Computed values

formula & symmetry & case & method & remark & result \\
\hline
Ni3Sn2Sb2 & C2/m & - & LDA & - & DOS within ~0.2 eV of E$_F$ 0.421 states/eV per atom \\
SmOs$_3$Pb$_2$ & P6/mmm, hexagonal & pressure: 3 GPa & PBEsol & - & DOS within ~0.2 eV of E$_F$ 2.852 states/eV per atom; spin polarization near the Fermi level 59.98 %; maximum atom-resolved spin moment 5.417 μB \\
Fe$_3$Co & Pmm2, orthorhombic & same cell size and shape as Ru$_3$Co & PBEsol & - & DOS within ~0.2 eV of E$_F$ 0.658 states/eV per atom; average band velocity magnitude at E$_F$ 3.679 10⁵ m/s; spin polarization near the Fermi level -42.98 %; maximum atom-resolved spin moment 2.726 μB; orientationally averaged unscreened plasma frequency 5.695 eV; ⟨ρλ⟩ (orientational average) 9.498 10⁻¹⁶ Ω m² \\
ReSTe & P-6m2, hexagonal & - & PBEsol & - & DOS within ~0.2 eV of E$_F$ 0.867 states/eV per atom \\
MgHgZnSe$_3$ & P3m1, trigonal & same cell size and shape as MgHgZnS$_3$ & PBE & doubtful & DOS within ~0.2 eV of E$_F$ 0.220 states/eV per atom \\
orthorhombic Cu$_2$GeSe$_3$ & - & (001) in-plane biaxial strain of -0.5% & WC & - & DOS within ~0.2 eV of E$_F$ 0.149 states/eV per atom \\
hcp Zn & P6$_3$/mmc, hexagonal & - & LDA & - & DOS within ~0.2 eV of E$_F$ 0.211 states/eV per atom; average band velocity magnitude at E$_F$ 13.27 10⁵ m/s \\
NiSb$_2$ & Pnnm, orthorhombic & - & AM05 & - & DOS within ~0.2 eV of E$_F$ 0.433 states/eV per atom \\